PBEsol run on trigonal MnRu3Ga2 (P-3m1) finished: C13 = 146.6 GPa, C33 = 424.6 GPa, C44 = 108.5 GPa, maximum local spin moment = 2.625 μ_B, Poisson's ratio (Hill) = 0.287, aggregate compressional wave velocity VP = 6.160 km/s
LDA run on tetragonal NaN3 (I4/mcm) finished: C13 = 12.37 GPa, C33 = 68.94 GPa, C44 = 13.96 GPa, Poisson's ratio (Hill) = 0.260, aggregate compressional wave velocity VP = 5.656 km/s, polycrystalline transverse sound velocity = 3.221 km/s
PBEsol run on tetragonal CoIn2 (P4/mmm) finished: C13 = 65.52 GPa, C33 = 224.2 GPa, C44 = 42.90 GPa, Poisson's ratio (Hill) = 0.281, aggregate compressional wave velocity VP = 4.528 km/s, polycrystalline transverse sound velocity = 2.497 km/s
HISS run on tetragonal MoMnAl (I4mm) finished: C13 = 143.0 GPa, C33 = 330.2 GPa, C44 = 137.4 GPa, Poisson's ratio (Hill) = 0.235, aggregate compressional wave velocity VP = 7.281 km/s, polycrystalline transverse sound velocity = 4.285 km/s
PBEsol run on Hf2GaN (R-3m) finished: C13 = 118.2 GPa, C33 = 257.2 GPa, C44 = 97.35 GPa, polarization-averaged intraband plasma energy = 4.443 eV, intraband plasma energy for polarisation parallel to the basal plane = 4.543 eV, intraband plasma energy for polarisation parallel to the c axis = 4.237 eV
PBEsol run on rhombohedral GaAl2B2P5 (R3m) finished: C13 = 53.39 GPa, C33 = 252.1 GPa, C44 = 50.77 GPa, Poisson's ratio (Hill) = 0.251, theoretical Vickers hardness (Hv, empirical model) = 9.344 GPa, aggregate compressional wave velocity VP = 7.893 km/s
PBEsol run on rhombohedral Cs2Rb2CdP2 (R-3m) finished: C13 = 8.37 GPa, C33 = 34.71 GPa, C44 = 4.50 GPa, Poisson's ratio (Hill) = 0.311, aggregate compressional wave velocity VP = 2.608 km/s, polycrystalline transverse sound velocity = 1.366 km/s
PBEsol run on rhombohedral SrPtCuZn (R3m) finished: C13 = 22.89 GPa, C33 = 93.89 GPa, C44 = 15.25 GPa, polarization-averaged intraband plasma energy = 4.848 eV, intraband plasma energy for polarisation parallel to the basal plane = 5.608 eV, (ρλ)_avg over directions = 15.98 10⁻¹⁶ Ω m²
PBEsol run on tetragonal CsZnTlF4 (I4mm) finished: C13 = 17.95 GPa, C33 = 39.59 GPa, C44 = 3.06 GPa, Poisson's ratio (Hill) = 0.361
PBEsol run on KBeSb (P63/mmc) finished: C13 = 7.72 GPa, C33 = 45.20 GPa, C44 = 14.79 GPa, Poisson's ratio (Hill) = 0.203, aggregate compressional wave velocity VP = 4.364 km/s, polycrystalline transverse sound velocity = 2.663 km/s
PBEsol run on rhombohedral BaCu2Ni (R3m) finished: C13 = 21.55 GPa, C33 = 104.6 GPa, C44 = 8.58 GPa, polarization-averaged intraband plasma energy = 4.626 eV, intraband plasma energy for polarisation parallel to the basal plane = 5.329 eV, intraband plasma energy for polarisation parallel to the c axis = 2.723 eV
PBEsol run on tetragonal Ba4CaTe5 (I4/mmm) finished: C13 = 9.64 GPa, C33 = 80.41 GPa, C44 = 11.65 GPa, Poisson's ratio (Hill) = 0.264, aggregate compressional wave velocity VP = 3.361 km/s, polycrystalline transverse sound velocity = 1.903 km/s
PBEsol run on tetragonal NaLi3Te2 (P-4m2) finished: C13 = 16.13 GPa, C33 = 43.67 GPa, C44 = 14.25 GPa, Poisson's ratio (Hill) = 0.260, aggregate compressional wave velocity VP = 3.650 km/s, polycrystalline transverse sound velocity = 2.080 km/s
r2SCAN run on MgTaNi2 (P4/mmm) finished: C13 = 69.18 GPa, C33 = 172.4 GPa, C44 = 51.48 GPa, Poisson's ratio (Hill) = 0.294, aggregate compressional wave velocity VP = 4.599 km/s, polycrystalline transverse sound velocity = 2.483 km/s
PBEsol run on rhombohedral Ba2NiGe (R3m) finished: C13 = 2.92 GPa, C33 = 22.23 GPa, C44 = 1.42 GPa, polarization-averaged intraband plasma energy = 2.259 eV, intraband plasma energy for polarisation parallel to the basal plane = 2.514 eV, intraband plasma energy for polarisation parallel to the c axis = 1.636 eV
HSEsol run on tetragonal MgNbCo2 (P4/mmm) finished: C13 = 55.10 GPa, C33 = 163.6 GPa, C44 = 73.74 GPa, maximum local spin moment = 1.561 μ_B, Poisson's ratio (Hill) = 0.201, aggregate compressional wave velocity VP = 5.572 km/s
BLYP run on tetragonal Sr2ZnO2Cl2 (I4/mmm) finished: C13 = 23.42 GPa, C33 = 40.93 GPa, C44 = 22.21 GPa, Poisson's ratio (Hill) = 0.252, aggregate compressional wave velocity VP = 4.429 km/s, polycrystalline transverse sound velocity = 2.550 km/s
PBEsol run on KSnSb (R3m) finished: C13 = 12.30 GPa, C33 = 36.57 GPa, C44 = 13.28 GPa, Poisson's ratio (Hill) = 0.243, aggregate compressional wave velocity VP = 3.151 km/s, polycrystalline transverse sound velocity = 1.836 km/s
PBEsol run on tetragonal TiCu3 (P4/mmm) finished: C13 = 145.3 GPa, C33 = 191.7 GPa, C44 = 100.2 GPa, polarization-averaged intraband plasma energy = 5.885 eV, intraband plasma energy for polarisation parallel to the basal plane = 6.268 eV, intraband plasma energy for polarisation parallel to the c axis = 5.032 eV
PBEsol run on trigonal AlSiO3 (P-31m) finished: C13 = 73.41 GPa, C33 = 239.7 GPa, C44 = 58.95 GPa, Poisson's ratio (Hill) = 0.261, aggregate compressional wave velocity VP = 9.327 km/s, polycrystalline transverse sound velocity = 5.303 km/s
PBEsol run on InGaAlP3 (P3m1) finished: C13 = 42.33 GPa, C33 = 156.2 GPa, C44 = 36.92 GPa, Poisson's ratio (Hill) = 0.272, theoretical Vickers hardness (Hv, empirical model) = 6.333 GPa, aggregate compressional wave velocity VP = 5.899 km/s
HSE06 run on Pd2ZnAl (P4/mmm) finished: C13 = 142.8 GPa, C33 = 158.4 GPa, C44 = 82.45 GPa, Poisson's ratio (Hill) = 0.384
HSE12s run on tetragonal ZrIr2Pd (P4/mmm) finished: C13 = 195.4 GPa, C33 = 407.5 GPa, C44 = 182.2 GPa, Poisson's ratio (Hill) = 0.262, aggregate compressional wave velocity VP = 5.431 km/s, polycrystalline transverse sound velocity = 3.083 km/s
HSE06 run on rhombohedral SrNi2Al (R-3m) finished: C13 = 27.03 GPa, C33 = 99.45 GPa, C44 = 16.55 GPa, Poisson's ratio (Hill) = 0.316, aggregate compressional wave velocity VP = 4.604 km/s, polycrystalline transverse sound velocity = 2.390 km/s
PBEsol run on rhombohedral Hf2ZnN (R-3m) finished: C13 = 103.7 GPa, C33 = 231.7 GPa, C44 = 90.62 GPa, Poisson's ratio (Hill) = 0.261, aggregate compressional wave velocity VP = 4.732 km/s, polycrystalline transverse sound velocity = 2.692 km/s
PBEsol run on ZrAgGa (I4mm) finished: C13 = 94.74 GPa, C33 = 160.4 GPa, C44 = 72.04 GPa, polarization-averaged intraband plasma energy = 4.313 eV, intraband plasma energy for polarisation parallel to the basal plane = 4.604 eV, intraband plasma energy for polarisation parallel to the c axis = 3.662 eV
PBEsol run on tetragonal Rb2CdZrO4 (I-4) finished: C13 = 38.71 GPa, C33 = 32.93 GPa, C44 = 17.27 GPa, Poisson's ratio (Hill) = 0.366, aggregate compressional wave velocity VP = 3.454 km/s, polycrystalline transverse sound velocity = 1.586 km/s
PBEsol run on tetragonal Rb2CdF4 (I4/mmm) finished: C13 = 25.93 GPa, C33 = 73.86 GPa, C44 = 12.57 GPa, Poisson's ratio (Hill) = 0.322, aggregate compressional wave velocity VP = 3.772 km/s, polycrystalline transverse sound velocity = 1.932 km/s
PBEsol run on Mg2PbS3 (P-3m1) finished: C13 = 48.08 GPa, C33 = 129.9 GPa, C44 = 48.77 GPa, Poisson's ratio (Hill) = 0.258, aggregate compressional wave velocity VP = 5.078 km/s, polycrystalline transverse sound velocity = 2.899 km/s
PBEsol run on tetragonal Pb4CaTe5 (I4/mmm) finished: C13 = 6.60 GPa, C33 = 118.6 GPa, C44 = 13.79 GPa, Poisson's ratio (Hill) = 0.255, aggregate compressional wave velocity VP = 3.219 km/s, polycrystalline transverse sound velocity = 1.846 km/s
r2SCAN run on tetragonal WPt3 (P4/mmm) finished: C13 = 219.2 GPa, C33 = 407.1 GPa, C44 = 100.4 GPa, Poisson's ratio (Hill) = 0.336, aggregate compressional wave velocity VP = 4.502 km/s, polycrystalline transverse sound velocity = 2.239 km/s
PBEsol run on tetragonal BaCdTiSe4 (P4/nbm) finished: C13 = 15.26 GPa, C33 = 59.30 GPa, C44 = 9.83 GPa, Poisson's ratio (Hill) = 0.299, aggregate compressional wave velocity VP = 3.057 km/s, polycrystalline transverse sound velocity = 1.637 km/s